Calculated properties

[HISS + transition-state theory with r2SCAN prefactors] O-site vacancy in an amorphous InGaZnO4 model cooled at 3 K/ps, 168-atom sample no. 4 (remark: a learned potential made the glass; not checked against measurements): log₁₀ D_eff (cm² s⁻¹) at 300 °C, accounting for trapping in charge state 0, with the Fermi level at the conduction-band minimum = -19.2